DFT results

With M06-SX, we obtain for the cadmium lanthanum indium silicide Cd2LaInSi (I4mm, no. 107) a calculated band gap of 0.00 eV.
Calculations on VRh6In (P4/mmm) with r2SCAN+rVV10 yield a calculated band gap of 0.00 eV.
With mTASK, we obtain for SeO2 (P21) a calculated band gap of 3.81 eV.
Calculations on a sheet of Sn2SSe (+0.75% biaxial strain in its plane) with PBE0@PBE yield a calculated band gap of 1.93 eV.
With GGA-PBEsol, we obtain for HgPb3Se2Te2 (Cmmm) (+1.2% biaxial strain in the (010) plane) a calculated band gap of 0.00 eV.
In the lab, unstrained TiO2 (anatase, I41/amd) shows a band gap of 3.2 eV. With GGA-PBEsol, we obtain for ramsdellite titanium(IV) oxide (Pnma, no. 62) (-1% biaxial strain in the (100) plane) a calculated band gap of 2.60 eV.
With HSE, we obtain for the lead tin telluride Pb4Sn3Te7 (R3m, no. 160) (-3.6% biaxial strain in the (0001) plane) a calculated band gap of 0.00 eV.
With r2SCAN0, we obtain for the magnesium cadmium zinc oxide MgCd2Zn2O5 (Cm, no. 8) a calculated band gap of 2.98 eV.